DFT results

ωB97M-V/SMD//B3LYP-D4 gives the first transition state in the aqueous cleavage of the Sc-O bond of Sc(OH)2(H2O)-OSi(OH)3 (a cluster model of a silicate of Sc) by H2O2 (keeping its O-O bond) (3 further explicit waters, etchant at 1 mol/L, a path on which the metal first binds the new group; at this point: Sc-O forms) a Sc-O Wiberg bond order (bond to the leaving group) of 0.65, an intrinsic atomic orbital charge on the central Sc of 1.36 e, an intrinsic atomic orbital charge on the leaving O of -0.99 e and a Sc-O Wiberg bond order (forming bond) of 0.06.
ωB97M-V/SMD//B3LYP-D4 predicts that the intermediate for Sc-O bond breaking in aqueous HF etching of Sc$_{2}$O$_{3}$ (cluster model ScF$_{2}$(H$_{2}$O)-OSc(OH)$_{2}$(H$_{2}$O)) (3 further explicit waters, etchant at 1 mol/L, a path on which the metal first binds the new group; at this point: with the bond whole and a new group other than water on the metal) has a Sc-O Wiberg bond order (bond to the leaving group) of 0.40.